Computed values

- CaPdIn2 (Cmcm), (001) surface, 3.9 Å film: HSE03 theoretical bandgap 0.00 eV
- BaP₂O₄H₄ (Ccce, no. 68), substitutional chlorine on the oxygen site, 1 out of 16: r2SCAN+D3(BJ) substitutional energy 3.60 eV
- La₂GeMoO₈ (I-4, no. 82), neutral missing lanthanum atom (site 2 of 2), periodic cell with 24 atoms: r2SCANh theoretical widest band gap in the vicinity of the Fermi level 2.236 eV, theoretical ε(lowest unoccupied) − ε(highest occupied) 0.359 eV, total spin magnetic moment of the cell 3 Bohr magnetons, maximum local spin moment 0.649 Bohr magnetons
- IrLa₂Ca, thin film exposing the (11-20) face, thickness: approx. 8 Å, indexing: ordered cell, substitution: Ba for outermost Ca: r2SCAN theoretical bandgap 0.00 eV
- InLiSe₂(11-20) slab (R-3m, no. 166), 11.7 Å thick film: r2SCAN+rVV10 E_surf 0.62 J m⁻²
- Cr₂MnTeO₈ (Cmmm, no. 65), neutral missing oxygen atom (next to 2 Cr and 1 Te), periodic cell with 24 atoms: r2SCAN+rVV10 (remark: not the ground state; doubtful: the average over energy may be far from the value at the Fermi level itself, and can even change the other way) degree of spin polarisation around EF 93.04 %
- PtHf₃Se₈ (P-3m1, no. 164), neutral platinum antisite on the selenium site (site 4 of 4), periodic cell with 48 atoms: r2SCAN+D3(BJ) theoretical widest band gap in the vicinity of the Fermi level 0.447 eV, theoretical ε(lowest unoccupied) − ε(highest occupied) 0.447 eV
- TlHg₂LiS₄ (I-42m, no. 121), substitutional gold on the mercury site, 1 out of 8: HSE06 theoretical ε(lowest unoccupied) − ε(highest occupied) 0.000 eV, maximum local spin moment 0.245 Bohr magnetons
- Cu2ZnSnSe4 (I-42m), Rh substituting for Cu, 1 in 8: r2SCAN+rVV10 (remark: doubtful: the moment doesn't fit the electron count, so bands are partly filled on this k-mesh) total spin magnetic moment of the cell 1.006 Bohr magnetons, maximum local spin moment 0.582 Bohr magnetons
- GaHf₃C (Cmcm, no. 63), neutral hafnium antisite on the gallium site, periodic cell with 30 atoms: HSE12s average DOS within approximately ±0.4 eV of the Fermi level 0.431 states/eV per atom
- CaAuAgIn (F-43m), neutral In vacancy, 32-atom cell: optPBE-vdW average DOS within approximately ±0.4 eV of the Fermi level 0.374 states/eV per atom
- Mn₂WSi (Fm-3m, no. 225), substitutional molybdenum on the tungsten site, 1 out of 8: r2SCAN average DOS within approximately ±0.4 eV of the Fermi level 0.441 states/eV per atom
- Zn₂Cd₃Mg₃O₈ (C2/m, no. 12), neutral missing oxygen atom (site 3 of 4), periodic cell with 32 atoms: evGW0@r2SCAN theoretical widest band gap in the vicinity of the Fermi level 2.008 eV, theoretical ε(lowest unoccupied) − ε(highest occupied) 2.008 eV
- L12 NiFe₃(1 1 1) slab, 8.0 Å thick film: PBEsol total magnetic moment per atom 1.96 Bohr magnetons per atom
- NbHf₃N₄ (R-3m, no. 166), substitutional tantalum on the niobium site, 1 out of 4: PBEsol average DOS within approximately ±0.4 eV of the Fermi level 0.327 states/eV per atom
- Ti₇CN₆ (C2/m, no. 12), neutral missing nitrogen atom (site 2 of 3), periodic cell with 42 atoms: r2SCAN average DOS within approximately ±0.4 eV of the Fermi level 0.392 states/eV per atom